Computed values

## clean Si-Co-Si trilayer-terminated CoSi₂(111), Cl atom (in C2H6ClSi; bonded to Si) of reacted SiMe2Cl2 (split into C2H6ClSi (on Co) and Cl (on Co and Si)), coverage 0.91 × 10¹⁴ cm⁻²
r2SCAN on r2SCAN+rVV10 geometries results
remark: other products may be lower
Bader charge of Cl (ground state): -0.77 e
Bader charge of Cl (with the core hole, counting its charge): -0.05 e
adsorbate's gain of Bader electrons with the core hole (which overstates the charge transfer): 0.51

## pristine RuAl(110), Cl atom (in ClSi; bonded to Si) of reacted SiH2Cl2 (split into ClSi (on Ru), 2 × H (on Ru) and Cl (on Al and Ru)), coverage 1.00 × 10¹⁴ cm⁻²
r2SCAN on r2SCAN+rVV10 geometries results
remark: other products may be lower
Bader charge of Cl (ground state): -0.74 e
Bader charge of Cl (with the core hole, counting its charge): -0.08 e
adsorbate's gain of Bader electrons with the core hole (which overstates the charge transfer): 0.89

## clean C54-TiSi₂(001), Cl atom (bonded to Si; Cl-Si 2.05 Å; one of 2 alike) of intact adsorbed Si2Cl6, coverage 0.64 × 10¹⁴ cm⁻²
r2SCAN on r2SCAN+rVV10 geometries results
remark: the thin slab distorts; the surface is metastable, as it has a lower form; partly dissociated, with a bond stretched by over 18%; at best metastable, as a reacted form is lower; a bond of the surface opens
Bader charge of Cl (ground state): -0.72 e
range of the initial-state Cl 2p3/2 shifts over the like atoms (highest less lowest): 0.13 eV

## clean Mo(110) surface, Cl atom (bonded to Si) of intact adsorbed SiCl4, coverage 0.89 × 10¹⁴ cm⁻²
r2SCAN on r2SCAN+rVV10 geometries results
remark: at best metastable, as a reacted form is lower
Bader charge of Cl (ground state): -0.72 e

## Si(100)-(2×1) with the dangling bond of every dimer atom saturated by one Cl, surface Cl atom (bonded to Al of the adsorbate; 2.5 Å above the adsorbate-free surface's top heavy atom) beside reacted AlMe2Cl (split into CH3AlCl2 (with Cl from the slab, with no bond to the surface) and CH3 (on Si)), coverage 0.85 × 10¹⁴ cm⁻²
r2SCAN on r2SCAN+rVV10 geometries results
remark: other products may be lower
Bader charge of Cl (ground state): -0.81 e
Bader charge of Cl (with the core hole, counting its charge): 0.02 e

## Ru(0001) surface with a 1/4 ML p(2×2) oxygen adlayer in hcp hollow sites, Cl atom (bonded to 3 Ru of the surface) of reacted SiHCl3 (split into Cl2Si (on O and Ru), H (on Ru) and Cl (on Ru)), coverage 0.99 × 10¹⁴ cm⁻²
r2SCAN on r2SCAN+rVV10 geometries results
remark: other products may be lower
Bader charge of Cl (ground state): -0.42 e
Bader charge of Cl (with the core hole, counting its charge): 0.00 e
adsorbate's gain of Bader electrons with the core hole (which overstates the charge transfer): 0.64

## clean Rh(111) surface, Cl atom (in CH3Cl2Si; bonded to Si, and to Rh of the surface; one of 2 alike) of reacted SiMeCl3 (split into CH3Cl2Si (on Rh) and Cl (on Rh)), coverage 1.01 × 10¹⁴ cm⁻²
r2SCAN on r2SCAN+rVV10 geometries results
remark: other products may be lower
Bader charge of Cl (ground state): -0.67 e
Bader charge of Cl (with the core hole, counting its charge): -0.08 e
adsorbate's gain of Bader electrons with the core hole (which overstates the charge transfer): 0.69

## dehydrated a-SiO₂ (strained, exposed Si sites, 1.4 free OH nm⁻²), Cl atom (in Cl4MoO; bonded to Mo; accepting an H bond from O; one of 4 alike) of reacted MoOCl4 (inserted into a surface Si-O bond), coverage 0.69 × 10¹⁴ cm⁻²
r2SCAN on r2SCAN+rVV10 geometries results
remark: one small patch, and a learned potential made the glass; the surface is metastable, as it has a lower form; other products may be lower
Bader charge of Cl (ground state): -0.48 e
Bader charge of Cl (with the core hole, counting its charge): 0.08 e
adsorbate's gain of Bader electrons with the core hole (which overstates the charge transfer): 0.17
range of the initial-state Cl 2p3/2 shifts over the like atoms (highest less lowest): 0.46 eV

## Ir(111), with a quarter layer of O in fcc hollows (2×2), Cl atom (in Cl2Si; bonded to Si, and to Ir of the surface) of reacted Si2Cl6 (split into Cl2Si (on Ir and O), Cl3OSi (with O from the slab, on Ir) and Cl (on Ir)), coverage 0.98 per nm²
r2SCAN on r2SCAN+rVV10 geometries results
remark: other products may be lower
Bader charge of Cl (ground state): -0.59 e
Bader charge of Cl (with the core hole, counting its charge): -0.04 e
adsorbate's gain of Bader electrons with the core hole (which overstates the charge transfer): 0.71

## amorphous Al₂O₃ with 7.2 F atoms/nm², Cl atom (in Cl3Hf; bonded to Hf; Cl-Hf 2.32 Å; one of 2 alike) of reacted HfCl4 (split into Cl3Hf (on F and O) and Cl (on Al)), coverage 0.90 × 10¹⁴ cm⁻²
r2SCAN on r2SCAN+rVV10 geometries results
remark: one small patch, and a learned potential made the glass; the surface is metastable, as it has a lower form; other products may be lower
Bader charge of Cl (ground state): -0.58 e
Bader charge of Cl (with the core hole, counting its charge): 0.12 e
adsorbate's gain of Bader electrons with the core hole (which overstates the charge transfer): 0.15

## (2×1)-reconstructed Si₀.₅Ge₀.₅(100) with each dimer atom capped by a single H, Cl atom (bonded to Si of the surface) of reacted Cl2 (split into Cl (on Ge) and Cl (on Si)), coverage 0.82 × 10¹⁴ cm⁻²
r2SCAN on r2SCAN+rVV10 geometries results
remark: one random arrangement of the alloy; other products may be lower
Bader charge of Cl (ground state): -0.77 e
Bader charge of Cl (with the core hole, counting its charge): -0.02 e
adsorbate's gain of Bader electrons with the core hole (which overstates the charge transfer): 0.23

## am-InGaZnO₄ with a surface OH concentration of 6.9 per nm², Cl atom (in ClMoO2; bonded to Mo; accepting an H bond from O) of the adsorbed product of the step O-H* + MoO2Cl2 → O-MoO2Cl* + HCl, coverage 0.86 × 10¹⁴ cm⁻²
r2SCAN on r2SCAN+rVV10 geometries results
remark: one small patch, and a learned potential made the glass; the surface is metastable, as it has a lower form; the product may have lower forms
Bader charge of Cl (ground state): -0.56 e
Bader charge of Cl (with the core hole, counting its charge): 0.10 e
adsorbate's gain of Bader electrons with the core hole (which overstates the charge transfer): 0.24

## NiSi (space group Pnma), interstitial Cl, most stable site, Cl takes a site of Si and pushes that atom out, Cl next to 6 Ni and 3 Si, one Si atom moved from its own site to a site of Ni, host Ni displaced off the lattice sites
r2SCAN results
Bader charge of Cl: -0.58 e
Bader volume of Cl: 15.6 Å³

## pristine GaAs(110), Cl atom (bonded to Mo; one of 2 alike) of intact adsorbed MoO2Cl2, coverage 0.74 × 10¹⁴ cm⁻²
r2SCAN on r2SCAN+rVV10 geometries results
remark: less sure, as electrons probably drifted into a level that the hole pulls down
Bader charge of Cl (with the core hole, counting its charge): 0.07 e
adsorbate's gain of Bader electrons with the core hole (which overstates the charge transfer): 0.41

## monoclinic ZrO₂, Oᵢ-Cl_{O} associate, charge +1, on the O site with 3 Zr at 2.05 to 2.16 Å, atom: Cl with 4 Zr at 2.45 to 2.93 Å and 10 O at 2.59 to 3.10 Å, part of the defect
r2SCAN results
Bader charge of Cl (ground state): -0.68 e

## (0001) face of SiC (4H polytype) in which every outermost silicon atom carries one hydrogen atom, Cl atom (in Cl3Hf; bonded to Hf; Cl-Hf 2.33 Å) of the adsorbed product of the step Si-H* + HfCl4 → Si-HfCl3* + HCl, coverage 1.02 × 10¹⁴ cm⁻²
r2SCAN on r2SCAN+rVV10 geometries results
remark: the product may have lower forms
Bader charge of Cl (ground state): -0.60 e
Bader charge of Cl (with the core hole, counting its charge): 0.08 e
adsorbate's gain of Bader electrons with the core hole (which overstates the charge transfer): 0.29

## gaseous dichlorodioxochromium (CrO2Cl2), Cl atom (bonded to Cr; one of 2 alike), isolated gas-phase molecule
r2SCAN on r2SCAN+rVV10 geometries results
Bader charge of Cl (ground state): -0.39 e
Bader charge of Cl (with the core hole, counting its charge): 0.18 e

## clean W(110) surface, Cl atom (in Cl2Ti; bonded to Ti, and to W of the surface; one of 2 alike) of reacted TiCl4 (split into Cl2Ti (on W) and 2 × Cl (on W)), coverage 0.88 × 10¹⁴ cm⁻²
r2SCAN on r2SCAN+rVV10 geometries results
remark: other products may be lower
Bader charge of Cl (ground state): -0.67 e
Bader charge of Cl (with the core hole, counting its charge): -0.08 e
adsorbate's gain of Bader electrons with the core hole (which overstates the charge transfer): 0.62

## additional Cl atom in a-WN, in one cell, at the most stable site, with nearby atoms W 2.40, W 2.40, N 2.52, N 2.68, W 3.05 Å away
r2SCAN results
remark: a most stable site has a host atom moved to another place, and a lower one may have been missed; a learned potential made the glass
Bader charge of Cl: -0.62 e
rough partial volume of Cl: 12.0 Å³
largest displacement of a host atom (one of W): 1.59 Å

## amorphous Si₃N₄ slab terminated by NH₂ (4.3 nm⁻²) and NH (4.3 nm⁻²), Cl atom (bonded to Al; one of 3 alike) of intact adsorbed AlCl3, coverage 0.86 × 10¹⁴ cm⁻²
r2SCAN on r2SCAN+rVV10 geometries results
remark: one small patch, and a learned potential made the glass; the surface is metastable, as it has a lower form
Bader charge of Cl (ground state): -0.82 e
Bader charge of Cl (with the core hole, counting its charge): 0.01 e
adsorbate's gain of Bader electrons with the core hole (which overstates the charge transfer): 0.10
range of the initial-state Cl 2p3/2 shifts over the like atoms (highest less lowest): 0.49 eV

## bare TiN(100), Cl atom (in Cl3Hf; bonded to Hf, and to Ti of the surface; one of 3 alike) of the adsorbed product of the step HfCl4 → HfCl3* + Cl*, coverage 0.86 per nm²
r2SCAN on r2SCAN+rVV10 geometries results
remark: the program warned about the relaxation's electronic state; the product may have lower forms
Bader charge of Cl (ground state): -0.64 e
Bader charge of Cl (with the core hole, counting its charge): -0.05 e
adsorbate's gain of Bader electrons with the core hole (which overstates the charge transfer): 0.73
range of the initial-state Cl 2p3/2 shifts over the like atoms (highest less lowest): 0.05 eV

## clean m-HfO₂(001), Cl atom (in Cl3Ti; bonded to Ti, and to 2 Hf of the surface) of reacted TiCl4 (split into Cl3Ti (on Hf and O) and Cl (on Hf)), coverage 0.95 × 10¹⁴ cm⁻²
r2SCAN on r2SCAN+rVV10 geometries results
remark: the surface is metastable, as it has a lower form; other products may be lower
Bader charge of Cl (ground state): -0.70 e
Bader charge of Cl (with the core hole, counting its charge): 0.01 e
adsorbate's gain of Bader electrons with the core hole (which overstates the charge transfer): 0.21